{"formula": "a-InGaZnO₄ (cooling rate 270 K/ps)", "case": "O atom (neighbours Zn at 1.87 Å (which has 4 O), Zn at 1.94 Å (5 O), Zn at 2.01 Å (5 O), Ga at 2.06 Å (4 O); 3.72 Å from the defect) at interstitial H (charge -1; as H on metal; nearest metals Ga at 1.7 Å, In at 2.3 Å, Ga at 2.5 Å, Ga at 2.6 Å and Zn at 3.1 Å)", "xc": "DFT-r2SCAN", "remark": "such values missed their lab check; a learned potential made the glass; usually not the lowest form at this charge", "quadrupole coupling C_Q of ¹⁷O [MHz]": -1.89, "field-gradient asymmetry η": 0.32}